Calculated properties

- Ta2WC2 (space group Immm, no. 71): DFT-r2SCAN formation enthalpy -0.44 eV/atom
- Cs3BiS3 (space group P2_13, no. 198): DFT-HSE06 computed bandgap 3.29 eV
- PtTi9O20 (space group Cmmm, no. 65): DFT-r2SCAN net magnetization 0.00 μB/atom
- Sc2S3 (space group C2/m, no. 12): r2SCAN+D4 formation enthalpy -2.17 eV/atom; vs expt.: Sc2S3 (Fddd): formation enthalpy -1171.5 kJ/mol (298 K)
- Ta4W18SbP (space group P4mm): DFT-r2SCAN modulus of rigidity (G) 133 GPa, Young's modulus E 337 GPa
- ordered W0.5Mo0.5O3 (space group P2_1/m, no. 11): r2SCAN+rVV10 atomic volume 13.5 Å^3/atom
- La2Cd2PdO7 (space group C2, no. 5): DFT-HSE06 computed bandgap 2.82 eV
- La2Ru3Ge5 (space group Ibam, no. 72), (211) surface: DFT-r2SCAN (remark: perhaps lowered by a distortion) surface energy per unit area 1.30 J/m^2
- Zr4Mn3Fe3Pd2 (space group P-6m2, no. 187): DFT-r2SCAN bulk elastic modulus 121 GPa
- BaCa2Ru2O7 (space group P4_2/mnm, no. 136), (103) surface: r2SCAN+rVV10 WF 3.56 eV
- Mg6ScHf5N12 (space group P2/m, no. 10): DFT (LDA) modulus of rigidity (G) 136 GPa, Young's modulus E 333 GPa
- wurtzite-derived Mg2SbN3: derived from HSE06, and from the study of doping limits (r2SCAN, against HSE06's band edges) energy difference between the n-type and p-type doping limits 2.44 eV